Simulation summary

With r²SCAN, we obtain for a Ge dangling bond (backed by three Ge) near the interface of GeO2 on Ge(001) (1.5 Å into the Ge from interface 2, total charge 0, reaction: Ge• + HCl → Ge-Cl + H) (remark: one path at one site in one model; an end point may not be fully relaxed; not checked against measurements) a reaction energy from separated reactants to separated products of 1.80 eV.

With LC-ωPBE, we obtain for a Si dangling bond (backed by three Si) near the interface of HfO2/SiO2 on Si(001) (0.6 Å into the Si from interface 4, the lower (001) face of Si against SiO2, total charge 0, reaction: Si• + H2 → Si-H + H) (remark: one path at one site in one model; an end point may not be fully relaxed; the same calculation in HSE06 missed its lab check) a reaction energy from separated reactants to separated products of 1.09 eV.

With r²SCAN, we obtain for a threefold-coordinated Ga atom with one dangling bond and three As neighbours, near the interface between HfO2 and GaAs(110) (1.0 Å into the GaAs from interface 2, the lower (110) face of GaAs against HfO2, total charge 0, reaction: Ga• + HCl → Ga-Cl + H) (remark: one path at one site in one model; not checked against measurements) a reaction energy from separated reactants to separated products of 0.82 eV.

Calculations on a Si dangling bond (backed by three C) near the interface of SiO2 on the polar faces of 4H-SiC (model 3) (0.6 Å into the 4H-SiC from interface 1, the Si face, (0001), of 4H-SiC against SiO2, total charge 0, reaction: Si• + HF → Si-F + H) with HSE (remark: one path at one site in one model; not checked against measurements) yield a reaction energy from separated reactants to separated products of -0.52 eV.

Calculations on a threefold-coordinated Ga atom with one dangling bond and three N neighbours, near the interface between Al2O3 and Al0.25Ga0.75N(0001) (0.9 Å into the Al0.25Ga0.75N from interface 1, the Ga face, (0001), of Al0.25Ga0.75N against Al2O3, total charge 0, reaction: Ga• + HF → Ga-F + H) with HISS (remark: one path at one site in one model; not checked against measurements) yield a reaction energy from separated reactants to separated products of 0.27 eV.

Calculations on a Ga dangling bond with two As and one O back-bond near the Al2O3/Ga-terminated GaAs(001) interface (0.5 Å into the GaAs from interface 2, the lower cation-terminated (001) face of GaAs against Al2O3, total charge 0, reaction: Ga• + HCl → Ga-Cl + H) with r²SCAN (remark: one path at one site in one model; an end point may not be fully relaxed; may include a change elsewhere in the stack; not checked against measurements) yield a reaction energy from separated reactants to separated products of 0.77 eV.

With LC-ωPBE, we obtain for a threefold-coordinated Ga atom with one dangling bond and three As neighbours, near the interface between Al2O3 and In0.5Ga0.5As(110) (1.2 Å into the In0.5Ga0.5As from interface 1, the upper (110) face of In0.5Ga0.5As against Al2O3, total charge 0, reaction: Ga• + H2 → Ga-H + H) (remark: one path at one site in one model; not checked against measurements) a reaction energy from separated reactants to separated products of 1.32 eV.

With r²SCAN+rVV10, we obtain for a Si dangling bond (Si_2Ge≡Si•) near the interface between nitrided SiO2 and Si0.75Ge0.25(110) strained to the Si lattice (0.6 Å into the Si0.75Ge0.25 from interface 1, total charge 0, reaction: Si• + H2 → Si-H + H) (remark: one path at one site in one model; the same calculation in HSE06 missed its lab check) a reaction energy from separated reactants to separated products of 1.21 eV.

With HISS, we obtain for a Si dangling bond (backed by two O and one Si) near the interface of SiO2 on Si(110) (1.4 Å into the amorphous SiO2 from interface 1, total charge 0, reaction: Si• + HF → Si-F + H) (remark: one path at one site in one model; not checked against measurements) a reaction energy from separated reactants to separated products of -0.74 eV.

With r²SCAN, we obtain for a Ge dangling bond (backed by two Si and one Ge) near the interface of SiO2 on relaxed Si0.5Ge0.5(001) (0.9 Å into the Si0.5Ge0.5 from interface 1, total charge 0, reaction: Ge• + HF → Ge-F + H) (remark: one path at one site in one model; not checked against measurements) a reaction energy from separated reactants to separated products of 0.98 eV.

With HISS, we obtain for an N dangling bond (backed by two Si and one Ga) near the interface of Si3N4 on the polar faces of Al0.25Ga0.75N (1.1 Å into the amorphous Si3N4 from interface 1, the metal face, (0001), of Al0.25Ga0.75N against Si3N4, total charge 0, reaction: N• + H2 → N-H + H) (remark: one path at one site in one model; not checked against measurements) a reaction energy from separated reactants to separated products of 0.20 eV.

With r²SCAN, we obtain for near-interface Si dangling bond (back bonds: 2 Si, 1 O) in Al2O3 on Si(001) (0.6 Å into the Si from interface 1, the upper (001) face of Si against Al2O3, total charge 0, reaction: Si-H + HCl → Si-Cl + H2) (remark: one path at one site in one model; not checked against measurements) a reaction energy from separated reactants to separated products of -0.24 eV.

Calculations on the Ge_2Si≡Ge• defect near the interface of SiO2 on unstrained Si0.25Ge0.75(001) (0.5 Å into the Si0.25Ge0.75 from interface 2, total charge 0, reaction: Ge• + H2 → Ge-H + H) with RPBE (remark: one path at one site in one model; the same calculation in HSE06 missed its lab check) yield a reaction energy from separated reactants to separated products of 1.61 eV.

With r²SCAN+rVV10, we obtain for Si DB with Si_2O backbonding near the interface of Al2O3/SiO2/Si(001) (0.5 Å into the Si from interface 1, the upper (001) face of Si against SiO2, total charge 0, reaction: Si• + H2 → Si-H + H) (remark: one path at one site in one model; the same calculation in HSE06 missed its lab check) a reaction energy from separated reactants to separated products of 0.99 eV.